Q: What does B2GP-PLYP-D3(BJ)//ωB97X-D3(BJ) give for the gas-phase dissociative electron attachment e⁻ + CFBr → CBr⁻ + F (remark: not checked against measurements)?
A: The 0 K thermochemical limit for the reaction is 3.42 eV.

Task: estimate the CCSD(T)//ωB97X-D3(BJ) result for the ClO⁻ + O dissociation channel of electron attachment to an isolated ClO₂ molecule (remark: not checked against measurements).
Answer: 0 K thermochemical limit for the reaction 0.17 eV